Calculated properties

* Si, Sb substitutional neighboring a C substitutional, charge 0, spin 1/2, about C3v symmetry, nucleus: Si with 3 Si at 2.34 Å and 1 Sb at 2.57 Å, 4.32 Å from the atom with the most spin, mean of 3 alike: HSE06 (remark: the isotropic part lacks core polarization) principal ²⁹Si hyperfine value (smallest in size) -5.57 MHz, principal ²⁹Si hyperfine value (middle in size) -6.31 MHz, principal ²⁹Si hyperfine value (largest in size) -17.4 MHz